With optB88-vdW, we obtain for iron incorporated on the cobalt sublattice (FeCo) in CoNi2S4 (Fddd) (1-in-4 replacement) (remark: doubtful) a density of states within about 0.4 eV of the Fermi level of 0.505 states/eV per atom.
With GGA-PBEsol, we obtain for Co3Fe (P4/mmm) a density of states within about 0.4 eV of the Fermi level of 1.167 states/eV per atom, a spin polarisation near the Fermi level of -40.62 % and a largest spin moment on one atom of 2.418 μB.
With DFT-LDA, we obtain for cadmium incorporated on the gold sublattice (CdAu) in AgAu4Y (F-43m) (1-in-16 replacement) a density of states within about 0.4 eV of the Fermi level of 0.468 states/eV per atom.
With r²SCAN, we obtain for AgCuIn4 (I422) a density of states within about 0.4 eV of the Fermi level of 0.336 states/eV per atom.
With SCAN, we obtain for Li2Pd4SnZn (R-3m) a density of states within about 0.4 eV of the Fermi level of 0.351 states/eV per atom.
Calculations on a sheet of NbSe2 with GGA-PBE (remark: doubtful) yield a density of states within about 0.4 eV of the Fermi level of 0.709 states/eV per atom.
With PBE+D3, we obtain for boron incorporated on the carbon sublattice (BC) (next to 3 Si and 1 Sn) in C4GeSi3Sn2 (P3m1) (1-in-16 replacement) a density of states within about 0.4 eV of the Fermi level of 0.064 states/eV per atom.
With GGA-PBEsol, we obtain for Cr3Si (Pm-3n) a density of states within about 0.4 eV of the Fermi level of 0.674 states/eV per atom.
With GGA-PBE, we obtain for CoTa2 (I4/mcm) (-1% biaxial strain in the (001) plane) a density of states within about 0.4 eV of the Fermi level of 0.919 states/eV per atom.
With DFT-LDA, we obtain for O substituting for N (site 1 of 3) in Hf3Zr2N5 (R-3m) (6.67% O) a density of states within about 0.4 eV of the Fermi level of 0.323 states/eV per atom.
Calculations on a neutral Ge-on-Ti antisite in TiReGe (P31m) (27-atom cell) with GGA-PBEsol yield a density of states within about 0.4 eV of the Fermi level of 0.371 states/eV per atom.
Calculations on tetragonal Mo5Si3 with r²SCAN yield a density of states within about 0.4 eV of the Fermi level of 0.589 states/eV per atom.